Formula & Space group & System & Functional & Result \\
\hline
tetragonal MnPd2Cd & I4/mmm, tetragonal & - & DFT-r2SCAN & volume 15.9 A^3/atom \\
rhombohedral Ba7CaMn4Fe4O24 & R3m, rhombohedral & - & DFT-r2SCAN & magnetic moment 0.55 μB/atom \\
rhombohedral sodium bismuth titanate & R3, rhombohedral & - & DFT-HSE06 & magnetic moment 0.00 μB/atom \\
MgZn2S3 & Cmc21 & interstitial Al & the study of a defect in DD-RSH-CAM (with r2SCAN's lattice and size correction) & donor level below the CBM (DD-RSH-CAM) 0.88 eV; E_A − E_VBM of the defect (DD-RSH-CAM) 3.86 eV; DD-RSH-CAM depth of the defect's deepest level from the nearer band edge 2.07 eV \\